{"compound": "otherwise Cl-covered Si(001)-2×1", "system": "reaction BH3(g) → BH2* + H* (dissociative adsorption) at the two atoms of one dimer (bare Si and bare Si), 2.36 nm² cell", "method": "r2SCAN+rVV10", "zero-point energy correction to the reaction energy from the separated reactants to the product [eV]": 0.07}